Relaxed structures from a DFT study of interstitial O near the interface of amorphous Al2O3 on amorphous SiO2

They can include metastable forms and reference structures, such as a clean host or a free molecule. Learned potentials proposed many of the starting structures, and made any amorphous part.

A periodic cell (Al52O148Si35), relaxed in r2SCAN:
235
Lattice="11 0 0 0 11 0 0 0 24.3453" pbc="T T T"
Al 2.403 8.555 0.033
Al 2.529 2.909 0.056
O 2.834 6.305 0.106
Al 5.349 0.994 0.165
Si 7.2 7.456 0.178
O 4.231 8.641 0.28
O 1.071 1.967 0.37
Si 8.952 5.199 0.432
O 4.087 2.182 0.513
Al 6.026 4.827 0.529
O 2.536 10.308 0.647
Al 1.024 0.214 0.754
Al 10.532 2.834 0.835
O 7.678 4.389 1.113
O 6.14 6.569 1.094
O 9.411 1.6 1.157
O 8.117 8.373 1.207
Al 9.878 7.802 1.266
O 2.598 3.77 1.635
O 1.816 8.02 1.641
O 5.172 0.17 1.745
O 9.552 6.086 1.695
Al 4.067 9.794 1.738
Al 2.325 6.322 1.788
O 5.432 4.162 2.028
Al 4.128 3.042 2.175
O 10.872 3.604 2.4
Al 8.459 1.35 2.542
O 0.665 10.858 2.479
O 10.513 8.542 2.677
O 5.643 8.606 2.665
Al 5.411 6.848 2.75
Al 7.34 9.16 2.765
O 7.497 10.892 2.814
O 1.194 5.569 2.928
O 3.699 6.466 2.945
Al 1.28 9.175 2.925
Al 7.089 4.169 2.986
O 7.04 2.331 3.092
Al 1.514 3.724 3.08
Al 10.282 5.19 3.075
O 3.07 9.757 3.207
Al 5.882 0.891 3.277
O 4.388 1.982 3.557
O 8.689 4.484 3.717
Al 0.268 0.906 3.829
O 9.594 1.496 3.908
O 1.549 2.094 3.889
O 6.249 5.721 3.87
O 8.197 8.329 4.02
O 2.943 4.042 4.145
O 10.169 6.295 4.446
Al 10.098 8.045 4.376
Al 3.028 5.755 4.473
O 0.922 8.664 4.647
O 5.457 10.772 4.642
Al 3.772 10.233 4.736
Al 3.133 2.353 4.882
Al 9.4 2.455 5.386
O 1.883 6.635 5.447
O 0.17 10.948 5.354
O 2.941 0.598 5.498
O 10.743 3.573 5.51
Al 9.088 5.234 5.47
O 4.236 5.772 5.746
Al 6.111 6.025 5.713
O 3.461 8.819 5.739
Al 7.819 8.229 5.804
O 7.855 6.404 5.926
O 9.69 8.584 6.037
O 8.29 3.64 6.052
O 7.798 10.064 6.119
Al 6.348 0.028 6.212
Al 1.773 8.259 6.2
O 5.995 7.784 6.251
O 6.409 1.703 6.387
Al 9.562 10.374 6.405
Al 1.533 0.273 6.483
O 9.513 1.216 6.637
O 3.361 3.04 6.56
O 5.967 4.592 6.87
O 9.991 5.529 7.039
Al 4.622 8.581 6.999
Al 6.973 3.154 7.054
Al 10.852 4.018 7.202
Al 4.216 4.569 7.177
O 1.619 9.787 7.309
O 5.408 10.122 7.351
O 1.168 1.546 7.626
O 1.468 4.316 7.768
O 1.733 7.553 7.863
Al 2.445 2.831 8.178
O 9.893 10.426 8.183
Al 10.435 1.241 8.282
O 3.629 5.837 8.341
O 10.001 3.015 8.453
Al 1.751 5.913 8.478
Al 9.499 6.397 8.463
O 3.952 8.773 8.671
O 7.178 3.03 8.837
O 4.197 3.477 8.836
O 8.463 7.813 8.821
Al 2.197 9.056 8.872
Al 5.597 9.677 9.095
O 0.059 6.289 9.221
Al 8.752 9.542 9.248
O 7.231 10.457 9.235
O 8.339 5.333 9.299
Al 5.729 3.506 9.708
Al 8.8 3.559 9.672
Al 7.147 6.59 9.809
O 1.98 2.62 9.905
O 5.757 5.253 10.031
O 6.039 8.11 9.962
O 2.205 10.564 9.972
O 5.03 0.034 10.123
O 10.869 0.984 10.109
Al 3.942 5.443 10.133
O 2.086 5.36 10.168
Al 6.76 0.68 10.516
O 8.429 1.562 10.534
O 1.816 7.92 10.69
Al 1.529 1.155 10.751
O 9.317 9.998 10.83
Al 0.534 6.587 10.873
O 9.945 4.088 11.007
Al 3.641 10.543 11.007
Si 9.6 0.535 11.079
O 5.908 2.411 11.152
Al 1.688 3.897 11.195
O 4.178 6.725 11.451
O 10.129 7.409 11.45
O 7.437 6.94 11.554
O 3.437 4.037 11.691
Al 5.71 7.805 11.706
Si 2.918 7.731 11.906
O 3.853 9.071 11.913
O 2.882 0.759 12.039
O 6.84 10.836 12.035
O 7.707 3.937 12.075
O 0.991 2.478 12.177
O 0.989 5.41 12.3
Si 8.864 7.184 12.38
Si 9.243 4.339 12.45
O 10.062 0.83 12.604
Si 6.481 3.058 12.589
O 9.157 5.779 13.152
Si 10.825 2.095 13.277
Si 3.813 3.979 13.268
O 5.426 4.055 13.313
O 5.955 8.28 13.334
O 8.605 8.387 13.414
Si 6.459 0.327 13.495
Si 1.827 6.192 13.503
Si 3.379 0.98 13.604
O 6.911 1.897 13.621
O 9.861 3.344 13.552
O 4.84 0.348 13.701
O 3.358 2.564 13.932
O 3.016 5.184 14.024
Si 7.226 8.725 14.204
O 2.401 0.138 14.567
O 7.135 10.325 14.565
O 0.348 1.678 14.729
O 0.792 6.543 14.69
Si 1.227 0.632 15.575
O 7.303 7.885 15.561
O 0.338 10.421 16.113
Si 0.074 6.582 16.159
O 9.848 5.543 16.417
O 10.46 8.053 16.421
O 1.917 1.362 16.811
Si 6.965 7.878 17.119
O 1.224 6.261 17.234
Si 10.771 9.409 17.238
O 5.492 7.24 17.293
O 7.078 9.436 17.642
O 8.227 1.222 17.679
O 1.667 3.737 17.729
Si 8.968 5.548 17.801
O 7.898 6.752 17.805
O 3.233 8.238 17.862
O 8.333 4.037 17.964
O 9.508 10.014 18.017
Si 1.899 2.212 18.161
O 3.494 5.623 18.232
Si 8.044 10.644 18.216
Si 1.919 5.237 18.261
Si 4.265 7.056 18.288
O 0.805 9.092 18.419
Si 8.107 2.57 18.644
O 3.326 2.048 18.911
Si 2.308 9.009 18.933
O 9.933 6.017 19.014
O 2.867 10.493 19.119
O 0.783 1.615 19.2
O 6.614 2.378 19.282
O 7.46 10.9 19.721
O 1.268 5.298 19.752
O 4.744 7.25 19.833
Si 3.424 0.771 19.911
O 9.142 2.476 19.912
Si 6.435 1.063 20.24
O 4.94 0.489 20.263
Si 10.811 5.737 20.342
O 2.38 8.167 20.312
Si 0.836 1.31 20.812
Si 3.693 7.55 21.038
O 2.414 1.06 21.172
O 9.884 4.696 21.155
O 10.919 0.084 21.297
Si 9.705 3.125 21.299
O 0.068 6.869 21.429
O 0.207 2.575 21.593
O 6.688 1.492 21.744
O 3.384 6.223 21.876
O 4.353 8.678 21.982
O 9.908 8.962 22.22
O 8.725 2.798 22.541
Si 10.108 10.51 22.6
Si 0.062 7.901 22.659
O 8.666 0.199 22.827
Si 7.772 1.539 22.928
O 1.56 8.454 22.9
O 2.559 4.025 23.122
Si 3.444 5.36 23.237
Si 5.097 9.16 23.301
O 6.522 8.381 23.43
O 5.192 10.73 23.362
O 4.988 4.942 23.547
O 8.115 6.283 23.85
O 10.922 10.553 23.981
O 10.596 7.387 24.122
O 10.083 4.244 24.239
O 6.891 1.754 24.262

A periodic cell (Al104O297Si70, charge +1, net moment 1 μB), relaxed in HSE06:
471
Lattice="11 11 0 -11 11 0 0 0 24.3453" pbc="T T T"
Al 2.375 8.424 0.047
Al 2.5 2.914 0.137
Al -5.648 12.005 0.123
Al 5.368 12.005 0.136
Al 2.505 13.904 0.148
Al 2.371 19.414 0.052
O 2.876 6.346 0.201
O 2.872 17.339 0.211
Si -3.879 7.427 0.266
Si 7.121 7.415 0.26
O 1.043 1.963 0.371
Si -2.11 5.165 0.426
O -6.831 8.719 0.355
O 4.178 8.724 0.352
O 1.046 12.954 0.378
Si -2.113 16.148 0.423
O -6.925 13.166 0.506
O 4.087 13.166 0.512
O -8.655 10.294 0.601
O 2.361 10.3 0.607
Al -5.01 15.822 0.594
Al 5.991 15.832 0.598
Al -10.156 11.225 0.752
Al 0.856 11.22 0.771
Al -0.485 2.817 0.852
Al -0.485 13.806 0.86
O -3.359 4.36 1.149
O 6.061 6.545 1.188
O -4.938 6.553 1.192
Al -1.153 7.765 1.23
O -1.541 12.523 1.206
O 9.466 12.525 1.194
O -3.363 15.352 1.151
Al -1.16 18.758 1.235
O -2.909 8.314 1.26
O 8.084 8.304 1.26
Al -7.193 10.034 1.596
Al 3.818 10.026 1.607
O -1.447 17.033 1.644
O -1.459 6.046 1.657
O 1.865 8.001 1.697
O -5.873 11.195 1.73
O 5.13 11.195 1.74
O 1.855 18.993 1.7
O 2.634 3.703 1.762
O 2.639 14.692 1.773
Al 2.384 6.32 1.929
Al 2.384 17.319 1.942
O -5.571 15.108 2.082
O 5.433 15.114 2.088
Al -6.836 13.948 2.178
Al 4.174 13.948 2.185
O -0.086 3.553 2.404
O -0.082 14.545 2.41
O -10.399 10.859 2.504
O 0.614 10.864 2.52
O -0.482 8.527 2.601
Al -2.499 12.264 2.579
Al 8.498 12.264 2.561
O -0.49 19.523 2.604
Al -3.592 9.095 2.839
Al 7.406 9.093 2.836
O -3.517 10.837 2.788
O 7.483 10.836 2.784
Al -5.564 6.775 2.931
Al 5.433 6.772 2.923
Al 1.252 9.192 2.875
Al 1.247 20.19 2.871
Al -3.874 4.111 3.001
Al -0.682 5.151 2.995
O 1.195 5.54 2.957
O -5.191 8.455 2.975
O 5.806 8.454 2.972
Al -3.878 15.106 3.001
Al -0.683 16.144 2.997
O 1.191 16.533 2.957
O -3.924 13.269 3.099
O 7.08 13.27 3.098
Al 1.515 3.685 3.186
O 3.687 6.435 3.176
O -7.943 9.871 3.171
O 3.064 9.875 3.182
Al 1.52 14.686 3.196
O 3.688 17.434 3.189
Al -5.084 11.859 3.254
Al 5.921 11.861 3.26
O -6.598 12.982 3.623
O 4.41 12.988 3.636
O -2.246 4.384 3.691
O -2.251 15.386 3.689
Al 0.303 0.873 3.914
O 1.637 1.996 3.887
O -4.634 5.608 3.941
Al 0.311 11.879 3.928
O 1.645 13.002 3.907
O -4.646 16.604 3.936
O 9.582 12.349 3.966
O -1.411 12.353 3.982
O -2.611 8.391 4.092
O 8.387 8.393 4.093
O -0.838 6.267 4.331
Al -0.809 7.996 4.33
O -0.842 17.261 4.333
Al -0.809 18.989 4.332
O 2.763 4.06 4.421
O 2.767 15.066 4.434
O 0.968 8.562 4.517
O 0.969 19.55 4.515
Al -7.147 10.278 4.674
Al 3.855 10.295 4.684
O -5.466 10.828 4.675
O 5.541 10.84 4.69
Al 3.02 5.749 4.753
Al 3.036 16.749 4.776
Al -7.864 13.324 4.97
Al 3.147 13.34 4.99
Al -1.878 5.186 5.341
Al -1.888 16.186 5.344
Al -1.609 2.371 5.397
O -0.147 3.311 5.401
O -10.776 10.888 5.447
Al -1.597 13.368 5.418
O -0.139 14.315 5.426
O 0.236 10.9 5.463
O -7.442 8.797 5.613
O 3.551 8.815 5.624
O -8.029 11.519 5.585
O 2.984 11.537 5.604
O 4.384 5.706 5.816
Al -4.781 5.936 5.767
Al -3.115 8.215 5.799
Al 7.874 8.205 5.793
O 4.404 16.707 5.829
Al -4.801 16.933 5.763
O -2.995 6.39 6.027
Al 1.865 8.334 5.965
O -3.02 17.382 6.014
Al 1.874 19.322 5.961
O -2.634 3.645 6.06
O 1.984 6.591 6.096
O -3.033 10.037 6.108
O 7.959 10.027 6.12
O -2.637 14.643 6.058
O 1.991 17.582 6.116
O -4.895 7.725 6.16
O 6.091 7.728 6.163
O -1.169 8.344 6.183
Al -4.508 11.019 6.214
Al 6.496 11.032 6.231
O -1.174 19.33 6.187
Al -1.316 10.428 6.442
Al 9.676 10.434 6.431
Al -9.424 11.135 6.571
Al 1.583 11.156 6.586
O -4.459 12.657 6.584
O 6.558 12.661 6.64
O -0.711 5.468 6.726
O -1.515 12.232 6.748
O 9.481 12.234 6.729
O -7.508 13.941 6.665
O 3.512 13.962 6.691
O -0.73 16.472 6.738
Al -6.273 8.519 6.885
Al 4.723 8.532 6.887
Al -0.053 3.906 7.016
Al -0.041 14.922 7.036
O -4.937 15.568 7.013
O 6.095 15.589 7.027
Al -3.908 14.153 7.128
Al 4.298 4.519 7.231
Al 7.113 14.168 7.165
O -9.322 9.502 7.343
O -5.404 9.989 7.262
O 5.588 10.004 7.277
Al 4.334 15.542 7.267
O 1.687 9.519 7.353
Al -1.21 6.906 7.592
Al -1.173 17.928 7.591
O 1.248 1.433 7.692
O 1.515 4.212 7.662
O 1.265 12.445 7.72
O 1.527 15.228 7.694
Al 1.798 5.926 7.785
Al 1.834 16.938 7.826
Al 2.476 2.783 8.229
O -0.89 10.477 8.186
O 10.098 10.485 8.177
Al -0.505 1.305 8.322
O 3.488 5.811 8.321
Al -0.5 12.305 8.334
Al 2.507 13.809 8.25
O 3.528 16.862 8.333
O -0.89 3.092 8.375
O 0.449 6.964 8.428
O -0.886 14.1 8.386
O -2.254 8.111 8.51
O -7.015 8.737 8.514
O 3.988 8.746 8.529
O 0.46 17.954 8.453
O -2.215 19.123 8.526
O -2.28 5.692 8.768
O -2.305 16.689 8.786
O -3.663 14.258 8.93
Al -8.578 9.374 9.005
Al 2.417 9.384 9.009
Al -5.301 9.59 8.998
Al 5.684 9.59 9.005
O 7.365 14.305 8.966
O -6.813 14.544 8.957
O 4.249 14.612 8.974
Al -2.072 9.699 9.226
Al 8.931 9.716 9.226
O -3.688 10.362 9.341
Al -2.053 15.026 9.336
Al -2.011 4.045 9.355
Al -3.266 6.993 9.408
O 7.297 10.328 9.37
Al -3.214 18.02 9.416
O 6.188 7.834 9.553
O -4.795 7.901 9.616
O -5.953 11.087 9.729
O 5.058 11.071 9.794
Al -5.217 14.536 9.773
Al 5.828 14.651 9.824
O 1.87 2.715 9.923
O -8.583 10.847 9.961
O 2.425 10.827 10.021
O 1.945 13.709 9.951
Al 3.61 5.203 10.084
Al 3.711 16.332 10.119
O -0.178 1.007 10.171
O 1.686 5.424 10.17
Al 0.64 6.864 10.2
O -0.172 12.028 10.18
O 1.744 16.44 10.18
Al 0.669 17.861 10.231
O 1.87 8.195 10.282
O -5.442 16.166 10.324
O 1.874 19.2 10.299
O 5.604 16.288 10.389
Al -4.339 11.596 10.538
Al 6.665 11.614 10.552
O -1.469 9.858 10.829
O 9.509 9.854 10.842
Al -9.432 12.224 10.807
Al 1.571 12.228 10.822
O -1.137 4.152 10.88
O -2.72 12.194 10.942
O 8.289 12.212 10.895
O -1.288 15.142 10.895
O 3.953 6.786 11.038
Al 5.756 6.779 10.985
O -3.23 6.751 11.138
Al -6.997 10.806 11.113
O -5.091 13.363 11.094
O 5.905 13.41 11.111
O 3.988 17.861 11.119
O -0.73 18.223 11.15
Al -5.153 6.965 11.22
O -0.693 7.254 11.173
Al 4.003 10.776 11.151
Si -1.35 11.401 11.206
Si 9.644 11.405 11.196
O -3.301 17.845 11.181
Al 1.405 3.935 11.262
Al 1.534 14.947 11.283
Si 2.909 7.923 11.561
Si 2.908 18.965 11.615
O 3.244 4.109 11.657
O 3.323 15.154 11.688
O 3.776 9.204 11.824
O -7.348 9.307 11.885
O -5.222 10.892 11.957
O 5.893 10.902 12.034
O -3.372 4.008 12.113
Si -1.956 7.083 12.14
O 3.111 11.921 12.132
O -7.944 11.96 12.064
Si -1.96 18.063 12.147
O 0.899 2.337 12.19
O 0.963 13.353 12.198
O -3.446 14.965 12.277
Si -1.794 4.301 12.362
Si -1.863 15.261 12.396
O 0.867 4.928 12.627
Si -4.604 13.932 12.592
Si 6.447 14.049 12.557
O 0.882 15.935 12.603
O 2.004 7.342 12.739
O -0.8 11.614 12.711
O 10.138 11.606 12.72
O -4.994 7.755 12.785
O 1.957 18.354 12.75
O 5.93 6.929 12.927
O -1.741 5.756 13.034
O 6.091 8.225 13.039
O -1.797 16.743 13.04
O -2.431 8.251 13.142
Si 3.648 3.991 13.247
O -2.336 19.271 13.191
Si -0.255 1.991 13.313
Si -0.202 12.999 13.31
O -5.747 14.842 13.28
O 5.346 14.982 13.286
Si 3.731 15.057 13.275
O -1.305 3.185 13.389
O -1.264 14.183 13.404
Si -4.946 11.223 13.516
O -4.194 12.674 13.52
O 6.875 12.824 13.524
Si 1.625 5.967 13.559
Si 6.18 11.365 13.552
Si 1.615 16.97 13.565
Si -7.798 12.082 13.699
Si -3.929 8.402 13.797
Si 3.309 12.103 13.754
O 3.06 5.293 14.013
O -7.928 13.666 13.994
O 3.217 13.694 14.007
O 3.049 16.31 14.044
Si 7.416 8.688 14.1
O -4.131 10.002 14.13
O -6.39 11.475 14.193
O 4.735 11.501 14.248
O 7.141 10.258 14.255
O -8.917 11.199 14.44
O 2.214 11.22 14.521
O 0.697 6.433 14.77
O 0.204 12.742 14.838
O 0.649 17.407 14.765
O 0.111 1.736 14.853
O -3.965 7.71 15.255
O 7.233 7.869 15.431
Si -9.961 11.65 15.595
Si 1.093 11.647 15.612
O 0.259 10.391 16.129
Si 0.002 6.544 16.206
Si -0.025 17.538 16.21
O 0.224 21.404 16.171
O -1.177 5.458 16.444
O -0.631 8.016 16.433
O -1.239 16.487 16.449
O -0.649 19.022 16.435
Si -4.123 7.844 16.849
O 1.832 12.33 16.843
O -9.165 12.352 16.781
Si 6.901 7.881 17.032
O 5.414 7.306 17.248
Si -0.293 9.365 17.249
O 1.16 6.306 17.291
O -5.584 7.287 17.255
O -3.893 9.421 17.285
O 1.133 17.278 17.286
Si -0.301 20.357 17.279
O 7.071 9.449 17.477
O -3.18 6.743 17.562
O -2.838 12.194 17.592
O 8.174 12.203 17.646
O 1.719 3.767 17.672
O 1.693 14.75 17.694
O -3.201 17.736 17.704
Si -2.14 5.535 17.755
Si -2.143 16.519 17.802
O -2.789 4.031 17.941
O -7.784 8.305 17.92
O 3.225 8.336 17.918
O -1.542 9.994 18.029
O -2.793 15.019 17.964
Si 1.878 2.237 18.108
O 9.454 9.98 18.078
Si -3.027 10.593 18.057
Si 7.996 10.632 18.177
Si 1.874 13.231 18.157
Si 1.869 5.255 18.265
O 3.43 5.699 18.279
Si -6.769 7.097 18.297
Si 4.222 7.119 18.305
Si 1.872 16.245 18.262
O 3.431 16.679 18.25
O 0.746 9.034 18.423
O 0.734 19.984 18.437
Si -2.977 13.518 18.588
Si 8.026 13.556 18.606
O -7.693 13.012 18.832
O 3.309 13.027 18.876
O -1.242 6.059 19.001
Si -8.771 8.992 18.986
Si 2.231 9.015 18.989
O -1.2 17.042 19.008
O 0.755 1.716 19.175
O -8.353 10.512 19.203
O 0.763 12.706 19.231
O -4.461 13.29 19.226
O 6.537 13.332 19.236
O 2.679 10.519 19.256
O -3.711 10.767 19.526
O 1.122 5.246 19.71
O 7.349 10.846 19.653
O 1.161 16.255 19.725
O 4.733 7.271 19.849
O -1.927 13.427 19.84
O -1.934 2.47 19.864
O -6.282 7.236 19.851
Si -7.664 11.783 19.888
Si 3.354 11.801 19.934
Si -4.659 11.945 20.132
O -6.162 11.406 20.195
O 4.863 11.441 20.235
Si 6.352 12.022 20.191
Si -0.319 5.743 20.292
O 2.356 8.124 20.336
Si -0.286 16.725 20.306
O 2.357 19.132 20.35
Si 0.804 1.401 20.781
Si 0.815 12.372 20.832
O -1.259 4.717 21.106
Si -7.326 7.514 21.066
Si 3.677 7.529 21.064
O -1.228 15.68 21.084
Si -1.384 3.144 21.244
O -8.616 12.197 21.154
O 2.403 12.213 21.203
Si -1.407 14.114 21.226
O -0.07 0.143 21.26
O 0.002 11.073 21.308
O 0.002 6.849 21.386
O 0.005 17.825 21.412
O 0.126 2.639 21.553
O -4.366 12.31 21.646
O 0.073 13.571 21.608
O 6.612 12.451 21.695
O 3.383 6.207 21.926
O 3.367 17.198 21.935
O -6.675 8.618 22.046
O 4.314 8.64 22.046
O -1.095 8.965 22.147
O -1.065 19.98 22.095
O -2.45 13.836 22.421
O -2.36 2.799 22.477
Si 10.087 10.521 22.512
Si 0.009 7.872 22.62
Si -0.888 10.502 22.552
Si 0.014 18.885 22.614
O -2.307 11.238 22.724
O 8.632 11.191 22.702
Si -3.286 12.507 22.808
Si 7.729 12.515 22.844
O 1.515 8.366 22.925
O 1.522 19.366 22.926
O 2.498 4.075 23.248
Si 3.431 5.373 23.307
O 2.495 15.066 23.26
Si 3.426 16.367 23.316
Si -5.956 9.156 23.352
Si 5.055 9.159 23.35
O -5.904 10.727 23.37
O 5.138 10.729 23.372
O -4.54 8.386 23.538
O 6.461 8.366 23.525
O -6.041 15.919 23.608
O 4.957 15.919 23.616
O -3.008 6.242 23.896
O -3.004 17.23 23.894
O -0.179 21.549 23.929
O -0.175 10.503 23.983
O -0.507 7.351 24.061
O -0.524 18.394 24.055
O -1.003 4.185 24.242
O -4.119 12.722 24.17
O 6.91 12.715 24.217
O -1.014 15.159 24.234
